PBEsol on HSE06 geometries predicts that aluminum-site cobalt (Co(Al)) in alpha-aluminum oxide (charge -2, spin 1, about C3 symmetry, nucleus: Al with 6 O at 1.78 to 2.00 Å, 3.56 Å from the atom with the most spin, mean of 3 alike) has a quadrupole coupling constant CQ(²⁷Al) of -5.66 MHz and a net spin within the atom's Voronoi cell of 0.001 electrons.
r²SCAN on HSE06 geometries gives the hafnium-vacancy pair (Hf(Al)–V(N)) in wurtzite aluminum nitride (charge -1, spin 1/2, about C1 symmetry, nucleus: Al with 3 N at 1.93 to 1.96 Å, 2.84 Å from the atom with the most spin) a quadrupole coupling constant CQ(²⁷Al) of -5.76 MHz and a net spin within the atom's Voronoi cell of 0.147 electrons.